Simulation summary

[r²SCAN + SOC] Li4BiSc3S8 (space group R-3m): valence spin splitting = 0.00 meV, valence spin splitting coefficient α = 0.00 eV Å, conduction spin splitting = 0.00 meV, conduction spin splitting coefficient α = 0.00 eV Å